First-principles data

crystal  symmetry  theory  remark  conduction-band effective mass [m_e]
Pt3SnS8  P-3m1, No. 164  rVV10  doubtful: the gap is so narrow that the bands may be inverted  0.65
Sr3As2  P-3m1  GLLB-SC  -  0.45
Cs2PoBrCl5  I4mm, No. 107  PBEsol  -  0.58
BiIn2NaI6  R3, No. 146  AM05  -  0.85
SnTi2PbSrO8  Cm, No. 8  PBEsol  doubtful  3.98
InFrSe2  R-3m, No. 166  PBEsol  -  0.10
Cu2CdSiSe4  I-42m, No. 121  BEEF-vdW  doubtful: the gap is so narrow that the bands may be inverted  0.05
In3Al2GaP5Bi  Cm, No. 8  HSE06  -  0.12
RaPtBr6  R-3m  HSE06  doubtful  0.42
VAuBeO4  I-4, No. 82  r2SCAN+D3(BJ)  doubtful  1.27
ordered Mg0.5Zn0.5SiO3  I222, No. 23  PBEsol  -  0.49
MgCaSe2  C2/m, No. 12  TASK  -  0.61
Sn3Rh3Zr3Li2Na  Imm2, No. 44  r2SCAN  doubtful  2.27
Cs2V2Br5Cl  Amm2  r2SCAN+rVV10  not the ground state  1.05
ordered LiGaSe1.5Te0.5  C2, No. 5  LDA  -  0.22
B3N2As  C222, No. 21  r2SCAN  -  0.33